Computed values

ZrTiSe2Te2 (P3m1) / r2SCAN+rVV10 / wavenumber of the lowest-lying optical phonon at the Brillouin zone centre (negative if imaginary) 24.75 cm⁻¹
NbRh2Zn (I4/mmm) / DFT (r2SCAN) / ρ(300 K) 14.3 μΩ-cm
Ag2ThAu2Se4 (C2/m) / r2SCAN+SOC / DOS within ~0.2 eV of EF 0.077 states/eV per atom
Al4NP3 (Amm2), at 4 gigapascals / WC / cell volume per atom 16.9 A^3/atom
HfZrTiS6 (P3m1), uniaxial strain ∥ [11-20]: -1.5% / r2SCAN+D3(BJ) / theoretical VBM–CBM gap 0.62 eV
Al2S2ClBr (Cm), (010) biaxial strain, ε = +1.2% / r2SCAN+D3(BJ) / wavenumber of the lowest-lying optical phonon at the Brillouin zone centre (negative if imaginary) 53.37 cm⁻¹
SrSnWO6 (P312) / r2SCAN+D3(BJ)-ATM / wavenumber of the lowest-lying optical phonon at the Brillouin zone centre (negative if imaginary) 75.27 cm⁻¹ / ε∞ (isotropic average) 3.865 / zero-frequency electronic refractive index (directional average) 1.966 / birefringence n∥ − n⊥ relative to the optic axis -0.293
SbP3 (R3) / r2SCAN+D4 (remark: doubtful) / ε∞ (isotropic average) 19.04 / zero-frequency electronic refractive index (directional average) 4.364
BaRhAl4Si2 (P4/mmm) / PET-OMat-S (machine-learned potential) / cell volume per atom 19.5 A^3/atom
CaCd2O3 (P-3m1) / DFT (r2SCAN) / formation enthalpy -1.94 eV per atom
InAl2N3 (P3m1), uniaxial strain ∥ [0001]: -2% / DFT (r2SCAN) / a 3.241 angstrom / c lattice constant 7.864 angstrom / D_calc 4.894 g/cc / nearest-neighbor distance averaged over all atoms 1.904 angstrom / smallest first-neighbour distance of nitrogen 1.836 angstrom / largest N–ligand distance in the first coordination shell 2.155 angstrom
SrIn2Se4 (I422) / DFT-PBEsol / static εr 13.8